DFT results

- Al4NPAs2 (Cm), +3% biaxial strain in the (001) plane: r2SCAN strain energy per atom 15.87 meV atom⁻¹, mean in-plane stress (negative in compression) 4.481 GPa
- wurtzite indium nitride, -1.5% biaxial strain in the (11-20) plane: GFN1-xTB (tight binding) strain energy per atom 3.162 meV atom⁻¹, mean in-plane stress (negative in compression) -1.958 GPa
- W3MoO12 (R-3), +2% biaxial strain in the (11-20) plane, other dimensions held: PET-OMAD-S (machine-learned potential) strain energy per atom 2.638 meV atom⁻¹, mean in-plane stress (negative in compression) 1.905 GPa
- 1T-SnSSe, +1% biaxial strain in the (0001) plane: r2SCAN+D3(BJ) strain energy per atom 2.188 meV atom⁻¹, mean in-plane stress (negative in compression) 1.418 GPa
- CoNi3 (R-3m), +1.5% biaxial strain in the (0001) plane: EAM (force field) strain energy per atom 4.337 meV atom⁻¹, mean in-plane stress (negative in compression) 3.970 GPa
- Y2Sc4InN7 (Cm), -0.75% uniaxial strain along [100]: PET-OMAD-S (machine-learned potential) strain energy per atom 0.592 meV atom⁻¹, tension-positive uniaxial stress -2.126 GPa
- 4H-SiC (P63mc), +2.4% biaxial strain in the (0001) plane, other dimensions held: PET-MAD-S 1.6 (machine-learned potential) strain energy per atom 20.06 meV atom⁻¹, mean in-plane stress (negative in compression) 12.36 GPa
- RbYCr2O6 (P4/mmm), -3.6% uniaxial strain along [100]: MACE-MPA-0 (machine-learned potential) strain energy per atom 8.345 meV atom⁻¹, tension-positive uniaxial stress -6.537 GPa
- Sr3Ge2As4 (P21/c), -1% biaxial strain in the (001) plane: PET-MAD-S 1.6 (machine-learned potential) strain energy per atom 1.408 meV atom⁻¹, mean in-plane stress (negative in compression) -0.813 GPa
- Ta6CN2 (P312), +1.6% biaxial strain in the (10-10) plane, other dimensions held: PET-OMAD-S (machine-learned potential) strain energy per atom 12.66 meV atom⁻¹, mean in-plane stress (negative in compression) 9.148 GPa
- Sc6GaN7 (Immm), +1% biaxial strain in the (001) plane, other dimensions held: PBEsol strain energy per atom 3.354 meV atom⁻¹, mean in-plane stress (negative in compression) 5.096 GPa
- YScTa2O8 (P2), +2% uniaxial strain along [010]: r2SCAN (remark: doubtful: it includes the strain energy of another functional's geometry) strain energy per atom 0.288 meV atom⁻¹
- Sn9Si3O16 (C222), +3% biaxial strain in the (001) plane: PET-MAD-S 1.6 (machine-learned potential) strain energy per atom 12.19 meV atom⁻¹, mean in-plane stress (negative in compression) 4.321 GPa
- Ni3Al4 (C2/m), -2.4% biaxial strain in the (100) plane: PET-OMAD-S (machine-learned potential) strain energy per atom 8.418 meV atom⁻¹, mean in-plane stress (negative in compression) -3.824 GPa
- Ba3ZrTi2O9 (Amm2), -3% uniaxial strain along [100]: PBE strain energy per atom 7.207 meV atom⁻¹, tension-positive uniaxial stress -5.240 GPa
- WTiV2Si4 (Pmm2), -0.75% biaxial strain in the (100) plane: MACE-MPA-0 (machine-learned potential) strain energy per atom 2.072 meV atom⁻¹, mean in-plane stress (negative in compression) -0.315 GPa
- HfZr2TiO8 (P-42m), +0.75% biaxial strain in the (001) plane: PET-OMat-S+D3(BJ) (machine-learned potential) strain energy per atom 1.536 meV atom⁻¹, mean in-plane stress (negative in compression) 2.944 GPa
- Ba2TiTaO6 (P4/mmm), -2.4% biaxial strain in the (100) plane: MACE-MPA-0 (machine-learned potential) strain energy per atom 14.82 meV atom⁻¹, mean in-plane stress (negative in compression) -7.599 GPa
- GeSiO4 (P321), +2% uniaxial strain along [0001], other dimensions held: PBEsol strain energy per atom 3.872 meV atom⁻¹, tension-positive uniaxial stress 3.921 GPa
- β-gallium nitride, -1.2% biaxial strain in the (001) plane: PBE+D3(BJ)-ATM strain energy per atom 2.679 meV atom⁻¹, mean in-plane stress (negative in compression) -3.147 GPa
- MoSTe (P-3m1), +1.6% biaxial strain in the (0001) plane, other dimensions held: PBE+D3(BJ) strain energy per atom 6.464 meV atom⁻¹, mean in-plane stress (negative in compression) 3.219 GPa
- willemite-II silicon nitride, +1.5% uniaxial strain along [111], other dimensions held: PET-OMat-S+D3(BJ) (machine-learned potential) strain energy per atom 3.648 meV atom⁻¹, tension-positive uniaxial stress 8.003 GPa
- Ga2AlBP4 (Pm), -1.5% biaxial strain in the (001) plane: PBEsol strain energy per atom 5.597 meV atom⁻¹, mean in-plane stress (negative in compression) -3.384 GPa
- epsilon-gallium selenide, +2.4% uniaxial strain along [11-20]: PBE+D3(BJ) strain energy per atom 3.358 meV atom⁻¹, tension-positive uniaxial stress 1.887 GPa
- WMoN2 (C2/m), -1% uniaxial strain along [010]: PBE strain energy per atom 1.804 meV atom⁻¹, tension-positive uniaxial stress -5.181 GPa
- HgCdSeTe (Pmm2), -1.5% biaxial strain in the (010) plane: PBEsol strain energy per atom 3.114 meV atom⁻¹, mean in-plane stress (negative in compression) -1.020 GPa
- HfZrC2 (R-3m), -0.5% biaxial strain in the (0001) plane: PET-OMAD-S (machine-learned potential) strain energy per atom 0.779 meV atom⁻¹, mean in-plane stress (negative in compression) -2.048 GPa
- Ba2SrCaTi4O12 (I4/mmm), -1% biaxial strain in the (110) plane: LDA (remark: doubtful) strain energy per atom 2.828 meV atom⁻¹
- zinc-blende InAs (F-43m), -4.5% biaxial strain in the (001) plane, other dimensions held: MACE-MPA-0 (machine-learned potential) strain energy per atom 47.30 meV atom⁻¹, mean in-plane stress (negative in compression) -6.237 GPa
- Ge2ZrTiO6 (R3m), -2.4% uniaxial strain along [0001]: PBE strain energy per atom 2.694 meV atom⁻¹, tension-positive uniaxial stress -2.495 GPa
- GeSi3 (Pmc21), +2.25% shear strain between [001] and [100]: r2SCAN strain energy per atom 1.712 meV atom⁻¹, shear stress 1.175 GPa
- TiW2NbSi4 (Pmm2), +0.8% uniaxial strain along [100]: PET-OMat-S (machine-learned potential) strain energy per atom 0.187 meV atom⁻¹, tension-positive uniaxial stress 0.497 GPa